Simulation summary

Ni2RuV2Si4 (space group P3m1) was studied in PBEsol, where its theoretical band-gap energy equals 0.00 eV.

C3H12InN (space group R3m) (at 3 GPa) was studied in evGW@r²SCAN, where its theoretical band-gap energy equals 7.84 eV.

Within AM05, Al4NiMoRu2 (space group P4mm) is found to have a theoretical band-gap energy of 0.00 eV.

Within HSE06, Zn9Se8 (space group Fm-3m) is found to have a theoretical band-gap energy of 0.00 eV.

As measured, Ar (Fm-3m) has a band gap of 14.16 eV (solid, 4.2 K, exciton absorption series limit). Within HSE06+D3, fcc Ar (space group Fm-3m) is found to have a theoretical band-gap energy of 10.17 eV.

AlAg2Ti (space group Fm-3m) was studied in SOGGA, where its theoretical band-gap energy equals 0.00 eV.

Experimentally, unstrained SiC (α (hexagonal), P63mc) has a band gap of 3.0 eV. Within GFN1-xTB (tight binding), 36H-carborundum (space group P3m1) (+1% biaxial strain in the (0001) plane) is found to have a theoretical band-gap energy of 2.16 eV.

Within HSE06, Li6PO5I (space group F-43m) (+3% biaxial strain in the (001) plane) is found to have a theoretical band-gap energy of 6.60 eV.